{"formula": "Sr2GeTeSe5", "sg": "Cmc21", "xc": "r²SCAN+rVV10", "number of 4p electrons per selenium atom in filled states": 4.8, "occupied Se 4p band centre relative to EF [eV]": -2.96}
{"formula": "Li2AgGeF8", "sg": "Cmmm", "xc": "r2SCAN meta-GGA", "number of 2p electrons per fluorine atom in filled states": 5.6, "occupied F 2p band centre relative to the VBM [eV]": -3.31}
{"formula": "UGeTe", "sg": "I4/mmm, No. 139", "xc": "r2SCAN meta-GGA", "number of 6d electrons per uranium atom in filled states": 2.7, "number of 5f electrons per uranium atom in filled states": 2.9, "occupied U 5f band centre relative to EF [eV]": -0.64, "number of 4s electrons per germanium atom in filled states": 1.4, "occupied Ge 4s band centre relative to EF [eV]": -7.88, "number of 4p electrons per germanium atom in filled states": 2.5}
{"formula": "HfScLa₂As₄", "sg": "P2/m, No. 10", "xc": "r2SCAN meta-GGA", "number of 4s electrons per arsenic atom in filled states": 1.5, "occupied As 4s band centre relative to EF [eV]": -10.86, "number of 4p electrons per arsenic atom in filled states": 3.8, "occupied As 4p band centre relative to EF [eV]": -2.89}
{"formula": "chervetite (lead pyrovanadate)", "xc": "r2SCAN meta-GGA", "number of 2p electrons per oxygen atom in filled states": 4.8, "occupied O 2p band centre relative to the VBM [eV]": -2.29}
{"formula": "MgIr3Al2", "sg": "Cmmm", "xc": "r2SCAN meta-GGA", "number of 5d electrons per iridium atom in filled states": 8.3, "occupied Ir 5d band centre relative to EF [eV]": -2.93, "number of 3p electrons per aluminum atom in filled states": 2.3, "occupied Al 3p band centre relative to EF [eV]": -4.47}
{"formula": "AcNbO4", "sg": "I41/a", "xc": "r2SCAN meta-GGA", "number of 2p electrons per oxygen atom in filled states": 4.8, "occupied O 2p band centre relative to the VBM [eV]": -1.68}
{"formula": "gamma-Ni₃₁Si₁₂", "xc": "r2SCAN meta-GGA", "number of 3d electrons per nickel atom in filled states": 8.9, "occupied Ni 3d band centre relative to EF [eV]": -2.17, "number of 3p electrons per silicon atom in filled states": 3.1, "occupied Si 3p band centre relative to EF [eV]": -4.86}
{"formula": "Al₂NiFe", "sg": "P4/mmm, No. 123", "xc": "r2SCAN meta-GGA", "number of 3d electrons per iron atom in filled states": 7.1, "occupied Fe 3d band centre relative to EF [eV]": -1.44, "number of 3d electrons per nickel atom in filled states": 8.9, "occupied Ni 3d band centre relative to EF [eV]": -2.25, "number of 3p electrons per aluminum atom in filled states": 2.4, "occupied Al 3p band centre relative to EF [eV]": -4.10}
{"formula": "ScV2Al4", "sg": "I4/mmm", "xc": "r2SCAN meta-GGA", "number of 3d electrons per scandium atom in filled states": 1.9, "occupied Sc 3d band centre relative to EF [eV]": -1.68, "number of 3d electrons per vanadium atom in filled states": 4.0, "occupied V 3d band centre relative to EF [eV]": -1.48, "number of 3p electrons per aluminum atom in filled states": 2.4, "occupied Al 3p band centre relative to EF [eV]": -3.08}
{"formula": "UHCl₂", "sg": "P6₃/mmc, No. 194", "xc": "r²SCAN+rVV10", "number of 3p electrons per chlorine atom in filled states": 5.3, "occupied Cl 3p band centre relative to the VBM [eV]": -5.21}
{"formula": "Ga₄Nb₂La", "sg": "I4/mmm, No. 139", "xc": "r2SCAN meta-GGA", "number of 5d electrons per lanthanum atom in filled states": 2.3, "occupied La 5d band centre relative to EF [eV]": -2.29, "number of 4f electrons per lanthanum atom in filled states": 0.1, "occupied La 4f band centre relative to EF [eV]": -1.62, "number of 4d electrons per niobium atom in filled states": 4.3, "occupied Nb 4d band centre relative to EF [eV]": -1.66}
{"formula": "Mg5Ir6Si", "sg": "Immm", "xc": "r2SCAN meta-GGA", "number of 5d electrons per iridium atom in filled states": 8.5, "occupied Ir 5d band centre relative to EF [eV]": -2.29, "number of 3p electrons per silicon atom in filled states": 2.9, "occupied Si 3p band centre relative to EF [eV]": -4.72}
{"formula": "InPd₄Ba₂Ge₃", "sg": "P-4m2, No. 115", "xc": "r2SCAN meta-GGA", "number of 5p electrons per barium atom in filled states": 6.0, "occupied Ba 5p band centre relative to EF [eV]": -13.35, "number of 4d electrons per palladium atom in filled states": 9.3, "occupied Pd 4d band centre relative to EF [eV]": -3.23, "number of 5s electrons per indium atom in filled states": 1.3, "occupied In 5s band centre relative to EF [eV]": -5.40}
{"formula": "VSBr", "sg": "P2₁/m, No. 11", "xc": "r²SCAN+rVV10", "number of 3d electrons per vanadium atom in filled states": 3.7, "occupied V 3d band centre relative to the VBM [eV]": -2.21, "number of 3p electrons per sulfur atom in filled states": 4.6, "occupied S 3p band centre relative to the VBM [eV]": -3.33, "number of 4p electrons per bromine atom in filled states": 5.4, "occupied Br 4p band centre relative to the VBM [eV]": -3.96}
{"formula": "La2YAu", "sg": "Imm2", "xc": "r2SCAN meta-GGA", "number of 5d electrons per lanthanum atom in filled states": 2.3, "occupied La 5d band centre relative to EF [eV]": -1.17, "number of 4f electrons per lanthanum atom in filled states": 0.1, "occupied La 4f band centre relative to EF [eV]": -0.96, "number of 4d electrons per yttrium atom in filled states": 1.9, "occupied Y 4d band centre relative to EF [eV]": -1.18}
{"formula": "C₄H₁₁BBrF₄N", "sg": "P2₁/m, No. 11", "xc": "r²SCAN+rVV10", "number of 2p electrons per carbon atom in filled states": 3.1, "occupied C 2p band centre relative to the VBM [eV]": -4.41, "number of 1s electrons per hydrogen atom in filled states": 0.7, "occupied H 1s band centre relative to the VBM [eV]": -4.81, "number of 2p electrons per boron atom in filled states": 0.8, "occupied B 2p band centre relative to the VBM [eV]": -5.72}
{"formula": "BaI₂ (barium iodide)", "sg": "P-62m, No. 189", "xc": "r²SCAN+rVV10", "number of 5p electrons per barium atom in filled states": 6.0, "occupied Ba 5p band centre relative to the VBM [eV]": -12.33, "number of 5p electrons per iodine atom in filled states": 5.7, "occupied I 5p band centre relative to the VBM [eV]": -1.27}
{"formula": "C₇H₁₂N₂O₆", "sg": "P2₁, No. 4", "xc": "r²SCAN+rVV10", "number of 2p electrons per carbon atom in filled states": 2.4, "occupied C 2p band centre relative to the VBM [eV]": -5.85, "number of 1s electrons per hydrogen atom in filled states": 0.5, "occupied H 1s band centre relative to the VBM [eV]": -6.91, "number of 2p electrons per oxygen atom in filled states": 4.8, "occupied O 2p band centre relative to the VBM [eV]": -4.28}
{"formula": "Ru₂HfSc₂", "sg": "Cmmm, No. 65", "xc": "r2SCAN meta-GGA", "number of 3d electrons per scandium atom in filled states": 1.8, "occupied Sc 3d band centre relative to EF [eV]": -1.75, "number of 5d electrons per hafnium atom in filled states": 2.9, "occupied Hf 5d band centre relative to EF [eV]": -2.88, "number of 4d electrons per ruthenium atom in filled states": 7.5, "occupied Ru 4d band centre relative to EF [eV]": -2.43}
{"formula": "ZnBa₂O₂F₂", "sg": "I4/mmm, No. 139", "xc": "r2SCAN meta-GGA", "number of 5p electrons per barium atom in filled states": 5.9, "occupied Ba 5p band centre relative to the VBM [eV]": -12.69, "number of 3d electrons per zinc atom in filled states": 9.9, "occupied Zn 3d band centre relative to the VBM [eV]": -6.21, "number of 2p electrons per oxygen atom in filled states": 5.3, "occupied O 2p band centre relative to the VBM [eV]": -2.94}
{"formula": "Al₄PdIr₂La", "sg": "R-3m, No. 166", "xc": "r2SCAN meta-GGA", "number of 5d electrons per lanthanum atom in filled states": 2.2, "occupied La 5d band centre relative to EF [eV]": -1.88, "number of 4f electrons per lanthanum atom in filled states": 0.1, "occupied La 4f band centre relative to EF [eV]": -1.45, "number of 5d electrons per iridium atom in filled states": 8.2, "occupied Ir 5d band centre relative to EF [eV]": -3.17}
{"formula": "AmGaBa₂Se₅", "sg": "P-1, No. 2", "xc": "r²SCAN+rVV10", "number of 5f electrons per americium atom in filled states": 6.4, "occupied Am 5f band centre relative to EF [eV]": -1.01, "number of 4p electrons per selenium atom in filled states": 4.8, "occupied Se 4p band centre relative to EF [eV]": -2.20}
{"formula": "CsAgZn2Cl6", "sg": "C2/c", "xc": "r²SCAN+rVV10", "number of 5p electrons per cesium atom in filled states": 6.0, "occupied Cs 5p band centre relative to the VBM [eV]": -6.90, "number of 4d electrons per silver atom in filled states": 9.9, "occupied Ag 4d band centre relative to the VBM [eV]": -1.54, "number of 3d electrons per zinc atom in filled states": 10, "occupied Zn 3d band centre relative to the VBM [eV]": -6.02}
{"formula": "EuCr(PO4)2", "sg": "C2/c", "xc": "r²SCAN+U", "number of 5d electrons per europium atom in filled states": 1.0, "occupied Eu 5d band centre relative to EF [eV]": -4.26, "number of 4f electrons per europium atom in filled states": 6.4, "occupied Eu 4f band centre relative to EF [eV]": -1.10, "number of 3d electrons per chromium atom in filled states": 4.0, "occupied Cr 3d band centre relative to EF [eV]": -2.74}
{"formula": "Co₆Hf₅Sc", "sg": "Immm, No. 71", "xc": "r2SCAN meta-GGA", "number of 3d electrons per scandium atom in filled states": 1.9, "occupied Sc 3d band centre relative to EF [eV]": -2.13, "number of 5d electrons per hafnium atom in filled states": 3.2, "occupied Hf 5d band centre relative to EF [eV]": -2.56, "number of 3d electrons per cobalt atom in filled states": 7.8, "occupied Co 3d band centre relative to EF [eV]": -2.37}
{"formula": "BaCa2Al9", "sg": "R-3m", "xc": "r2SCAN meta-GGA", "number of 5p electrons per barium atom in filled states": 5.9, "occupied Ba 5p band centre relative to EF [eV]": -13.47, "number of 3p electrons per aluminum atom in filled states": 2.4, "occupied Al 3p band centre relative to EF [eV]": -3.18}
{"formula": "Ag₃LuCl₆", "sg": "R-3, No. 148", "xc": "r²SCAN+rVV10", "number of 4d electrons per silver atom in filled states": 9.9, "occupied Ag 4d band centre relative to the VBM [eV]": -1.60, "number of 5d electrons per lutetium atom in filled states": 1.8, "number of 4f electrons per lutetium atom in filled states": 14, "occupied Lu 4f band centre relative to the VBM [eV]": -3.81, "number of 3p electrons per chlorine atom in filled states": 5.5}
{"formula": "Ba4Nd2Cu2O9", "sg": "P-4n2", "xc": "r²SCAN+U", "number of 2p electrons per oxygen atom in filled states": 5.2, "occupied O 2p band centre relative to the VBM [eV]": -1.73}
{"formula": "SnNi₉Ti₂", "sg": "P4/mmm, No. 123", "xc": "r2SCAN meta-GGA", "number of 3d electrons per titanium atom in filled states": 2.9, "occupied Ti 3d band centre relative to EF [eV]": -2.83, "number of 3d electrons per nickel atom in filled states": 8.9, "occupied Ni 3d band centre relative to EF [eV]": -2.11, "number of 5s electrons per tin atom in filled states": 1.5, "occupied Sn 5s band centre relative to EF [eV]": -8.76}
{"formula": "LuVO3", "sg": "Pnma", "xc": "r²SCAN+U", "number of 5d electrons per lutetium atom in filled states": 1.2, "occupied Lu 5d band centre relative to the VBM [eV]": -5.03, "number of 4f electrons per lutetium atom in filled states": 14, "occupied Lu 4f band centre relative to the VBM [eV]": -3.99, "number of 3d electrons per vanadium atom in filled states": 3.1, "occupied V 3d band centre relative to the VBM [eV]": -2.62}
{"formula": "Sr5In4Ga", "sg": "P4/mmm", "xc": "r2SCAN meta-GGA", "number of 4p electrons per gallium atom in filled states": 2.6, "occupied Ga 4p band centre relative to EF [eV]": -1.11}